DFT results

molecular N2 at an interstitial site in a-In-Ga-O (In:Ga atomic ratio 2:1) / DD-PBE0 (remark: a learned potential made the glass; not checked against measurements; a lower hop is often missed; one hop doesn't show how mobile it is) / standard deviation of the lowest single-hop N2 migration barrier over void-adjacent sites in charge state 0 0.63 eV